First-principles data

PBE+U gives NaEu4B3N6 (space group Im-3m) a maximum local spin moment of 6.730 μB.